First-principles data

We ran PET-MAD-S 1.6 (machine-learned potential) on InGa4NAs4 (R3m) and found that its volume is 21 Å³/atom.

We ran PET-OMAD-S (machine-learned potential) on CGe13Si2 (P3m1, #156) and found that its volume is 21 Å³/atom.

When Cs2AgRhF6 (Fm-3m, #225) is calculated with PET-MAD-S 1.6 (machine-learned potential), the volume is 17 Å³/atom.

We ran PET-OMat-S (machine-learned potential) on Au2SnBi (Cm, #8) and found that its volume is 25 Å³/atom.

We ran hybrid DFT (HSE06) on SrAg4Zn (P-6m2, #187) (+3% isotropic strain within the (0001) plane) and found that its volume is 23 Å³/atom.

We ran EAM (force field) on Co5Mo3 (P4/mmm, #123) (remark: doubtful: it relaxed to a cell whose proportions differ from the given one's by over 8%) and found that its volume is 13 Å³/atom.

We ran SOGGA on AgAu5Sn4Sb4 (P-1) and found that its volume is 23 Å³/atom.

When Na2YScTe4 (P2/m) is calculated with DFT (PBEsol), the volume is 29 Å³/atom.

We ran DFT (PBEsol) on CuAl2S3I (Cm, #8) (+1.5% uniaxial strain parallel to [100]) and found that its volume is 22 Å³/atom.

When Rb2NiF5 (P4/mmm) (spins alternating (001) planes) is calculated with DFT (PBEsol), the volume is 18 Å³/atom.

When Ta3TiC2Ge2 (P3m1, #156) is calculated with r²SCAN+SOC, the volume is 14 Å³/atom.

We ran DFT (LDA) on Co4Rh (I4/m) (at 16 GPa) (remark: doubtful) and found that its volume is 10 Å³/atom.

We ran DFT (r2SCAN) on GaIn5As3Sb3 (Pmm2, #25) (+3.6% uniaxial strain parallel to [100]) and found that its volume is 31 Å³/atom.

When Ti2Zr2CN3 (R-3m, #166) is calculated with rev-vdW-DF2, the volume is 11 Å³/atom.

When AgCuHgSiSe4 (I-4, #82) is calculated with r²SCAN+rVV10, the volume is 24 Å³/atom.

When Ga7AlSe5S3 (P3m1) (+0.75% biaxial strain in the (0001) plane) is calculated with HSE06+D3, the volume is 24 Å³/atom.